[DFT (PBE)] tetragonal BaSrTi2O6 (space group P4/mmm), uniaxially strained by +0.8% along [001]: average Poisson strain = -0.197 %
[DFT (PBEsol)] tetragonal Sr2TiSnO6 (space group I4/m), uniaxially strained by +0.75% along [001]: average Poisson strain = -0.224 %